First-principles data

coincidence interface of RuAl(110) with Ti-terminated TiN(111), domain-matched at 13:21 surface unit cells, 11.3° twist, TiN carrying strains of 1.7% and -1.2% by r²SCAN+rVV10 (remark: not checked against measurements; an idealized interface) => work of separation between the interfacial RuAl layer and the rest of the RuAl 4.72 J m-2
coincidence interface of RuAl(110) with Si-terminated 3C-SiC(111), domain-matched at 13:20 surface unit cells, 16.1° twist, SiC carrying strains of 0.8% and -1.3% by r²SCAN+rVV10 (remark: not checked against measurements; an idealized interface) => work of separation between the interfacial RuAl layer and the rest of the RuAl 4.72 J m-2
coincidence interface of RuAl(110) with Al-terminated α-Al2O3(0001), domain-matched at 8:5 surface unit cells, 0° twist, Al2O3 carrying strains of 2.3% and 0.3% by RPBE (remark: not checked against measurements; an idealized interface; a lower structure may exist; the conductor's atoms have changed the termination; the interface was relaxed in a higher electronic state; its electronic or magnetic state is unsure) => work of separation between the interfacial RuAl layer and the rest of the RuAl 3.67 J m-2